## cubic Cu₇Pd in Fm3̄m, #225
SCAN+rVV10 results
density of states within about 0.4 eV of the Fermi level: 0.261 states/eV per atom